Simulation summary

At the DFT-PBEsol level, Hf dissolved in Cu at 175°C under −1.5 GPa (remark: positive pressure is hydrostatic tension) shows a solute–vacancy binding energy of 0.257 eV, a migration barrier for solute–vacancy exchange of 0.266 eV and a relaxation volume of the impurity atom of 10.5 Å^3.